[DFT (r2SCAN)] O impurity at the (10-11) symmetric tilt boundary with [1-210] tilt axis in hexagonal close-packed Ti, most stable site, one solute atom per 0.78 nm²: shortest O-Ti distance from the solute = 2.05 Å, Voronoi volume of the O solute = 8.9 Å³